First-principles data

Zn$_2$In$_2$PNO$_2$ (Pm)
functional: r²SCAN+D3(BJ)
remark: doubtful: it includes the strain energy of another functional's geometry
energy relative to the composition-weighted average of ZnInNO and ZnInPO in their Pmc21 forms: 67.71 meV atom⁻¹